Calculated properties

Within PBEsol+DMFT, hexagonal V5Ge3 (space group P6_3/mcm) (uniaxial strain ∥ [1-100]: -2%) is found to have a largest long-lived d-shell local moment in the paramagnetic state of 0.594 Bohr magnetons, a maximum instantaneous local moment of a d shell of 2.022 Bohr magnetons and a mass enhancement m*/m of 1.537.
Within TASK, trigonal RbCrSe2O8 (space group P-3) (cell parameters taken from RbCrS2O8) is found to have a largest on-site spin moment of 3.021 Bohr magnetons.
Within r2SCAN, orthorhombic Au7Cu2In2 (space group Immm) (ε_biax = +3% in the (001) plane) is found to have a distance from indium to the furthest atom in its first coordination sphere of 3.137 Å and a relative change in the (001) interplanar spacing of -3.995 %.
orthorhombic RhPt3 (space group Pmmn) was studied in MS-B86bl (remark: doubtful: it includes the strain energy of another functional's geometry), where its heat of formation equals 0.05 eV/atom.
Within r²SCAN+D3(BJ), Xe (space group P63/mmc) (-1.2% biaxial strain in the (0001) plane) is found to have a mean atomic volume of 60.1 Å^3/atom.
Within mBEEF, Pb2SnZnTe4 (space group P4/mmm) (at 4 GPa) is found to have a DOS within ~0.2 eV of EF of 0.184 states/eV per atom.
Within r²SCAN-L, RuAsSe (space group P21) is found to have a heat of formation of -0.46 eV/atom.
Within r2SCAN, orthorhombic Cs2Ag2ZrSe4 (space group C222) (C222 ordering, 100% unlike pairs) is found to have a mean atomic volume of 32.3 Å^3/atom.